Calculated properties

sandwich of non-crystalline HfO2 between TaN(001) slabs (oxygen content raised by 4.8 atoms per nm²), model's 17 Ta atoms bonded to five N and one O in the electrode in a stack by PBEsol on r2SCAN geometries (remark: atoms' shifts narrowly missed their lab check; one small model of the interface; the stack has a lower, rebuilt form) => average initial-state Ta 4f chemical shift from the mean binding energy in the electrode interior 0.12 eV, lowest tantalum 4f core-level binding-energy shift (initial state) from the average over the interior of the electrode -0.12 eV, max. initial-state Ta 4f BE shift vs. the mean BE inside the electrode 0.47 eV